Simulation summary

MoRe(10-10) surface [R-3m], 6.4 Å thick by PBE => electron work function 4.4 eV
W5Mo2(110) surface [C2/m], 8.6 Å thick by PBEsol => electron work function 4.6 eV
TiTaCN(11-20) surface [R3m], 9.2 Å thick by r2SCAN => electron work function 3.5 eV
ReFe3(0001) surface [P6_3/mmc], 6.1 Å thick by PBEsol (remark: doubtful) => electron work function 5.0 eV